crystal, space group, theory, largest on-site spin moment [μB]
CdMnS2, "Cm, #8", GGA-PBEsol, 3.987
La2NiVO6, "R-3, #148", r²SCAN+rVV10, 1.639